In3Pd2Ba2 (C2/m, no. 12) was studied in r2SCAN, where its field gradient Vzz (Ba) equals -15.0 ×10²¹ V/m², its field gradient's asymmetry (Ba) equals 0.53, its quadrupole coupling size (Ba) equals 85.5 MHz, its highest NQR line (Ba) equals 44.7 MHz, its field gradient Vzz (Pd) equals 7.88 ×10²¹ V/m² and its field gradient's asymmetry (Pd) equals 0.32.